{"compound": "gallium on the hafnium site near the interface of a-HfO2 on a-In3GaZn2O8", "system": "1.9 Å from interface 1 in a-HfO2, coordinated by 8 O", "method": "r²SCAN", "remark": "one site in one model; includes a wider rearrangement of the stack; involves a charge at which the stack's own anions bond to each other; not converged with the cell's size; the same calculation in HSE06 missed its lab check", "defect effective U parameter centered on charge state 0 [eV]": -0.54}
{"compound": "missing Mo atom near the interface between an amorphous HfO2 overlayer and monolayer MoS2", "system": "distance 3.0 Å from interface 1 into the MoS2 monolayer, site bonded to 6 S atoms", "method": "HISS", "remark": "one site in one model; includes a wider rearrangement of the stack; the carrier is trapped on other atoms nearby; not converged with the cell's size; the same calculation in HSE06 missed its lab check", "defect effective U parameter centered on charge state +3 [eV]": 0.77, "defect effective U parameter centered on charge state +2 [eV]": 0.09, "defect effective U parameter centered on charge state +1 [eV]": 0.46, "defect effective U parameter centered on charge state 0 [eV]": 0.44, "defect effective U parameter centered on charge state -1 [eV]": -0.19}